{"compound": "Al7Re4Ge", "space_group": "P4mm, tetragonal", "method": "r2SCAN", "shear modulus μ [GPa]": 72, "tensile modulus [GPa]": 191}
{"compound": "CuZn4O5", "space_group": "I-4", "system": "temperature: 300", "method": "r2SCAN+U", "four-phonon contribution to the total scattering rate of heat-carrying phonons at 300 K (BTE, r2SCAN+U) [%]": 18.0, "r2SCAN+U BTE phonon MFP at 50% thermal conductivity accumulation at 300 K [nm]": 16.1, "Δκ_lat/κ_lat on full isotopic enrichment of every element (r2SCAN+U, 300 K) [%]": 1.7}
{"compound": "TaRuP", "space_group": "F-43m", "method": "G₀W₀@r2SCAN, with spin-orbit coupling where it matters, averaged at 300 K, over all directions", "avg. m_h* at the G0W0 level [m0]": 0.72}
{"compound": "CuAg3Si2Te6", "space_group": "P-1, triclinic", "method": "r2SCAN+rVV10", "net magnetic moment μ [μB per atom]": 0.00}
{"compound": "Ta7Hf5C8", "space_group": "R3m, rhombohedral", "method": "r2SCAN, intrinsic part, bands filled at 300 K", "intrinsic spin Hall conductivity calculated with r²SCAN [ħ/e S/cm]": -1001, "unconventional spin Hall conductivity (r²SCAN, spin polarisation along the spin flow) [ħ/e S/cm]": 172}
{"compound": "Cd2AsP", "space_group": "P212121, orthorhombic", "system": "temperature: 300", "method": "r2SCAN+rVV10", "c-axis phonon thermal conductivity κ_ph at T = 300 K (Boltzmann transport equation, r²SCAN meta-GGA) [W/m-K]": 1.82}
{"compound": "BaCuBSe3", "space_group": "P21", "method": "HSE06", "ion-clamped dielectric constant": 5.25, "lowest zone-centre optical mode frequency [cm-1]": 28, "highest zone-centre vibrational frequency including the LO shift [cm-1]": 770}
{"compound": "scandium dodecaboride", "space_group": "Fm-3m, cubic", "method": "Meep, on r2SCAN", "wire grid polarizer contrast ratio at 365 nm [dB]": 26.2, "wire-grid transmission for the passed polarisation at 365 nm [%]": 66}
{"compound": "Ni2Bi4O9", "space_group": "P21/c, monoclinic", "method": "r2SCAN+U", "maximum magnetic moment on an individual atom [μB]": 1.69, "magnetization [T]": 0.00, "ferromagnetic stabilization energy relative to the lowest competing magnetic order [meV per magnetic atom]": -37}
{"compound": "SC16 gallium monoarsenide (111) surface", "method": "r2SCAN+rVV10", "γ_surf [J/m^2]": 0.83, "measured": "GaAs (F-43m): surface energy = 0.87 J/m² ((110) face, fracture energy, fracture experiments)"}
{"compound": "ZrScLaBaO6", "space_group": "R3, rhombohedral", "method": "r2SCAN", "density [g/cm³]": 5.96, "formation energy with respect to competing phases [meV per atom]": 41, "E_coh per atom [eV atom⁻¹]": 6.95}
{"compound": "Re6Ca4O19", "space_group": "I23, cubic", "method": "a learned potential, quasi-harmonic to first order, on a structure that the potential relaxed and DFT didn't", "axial thermal expansivity (1/c)(dc/dT) at 300 K from an ML potential [10⁻⁶/K]": 7.3}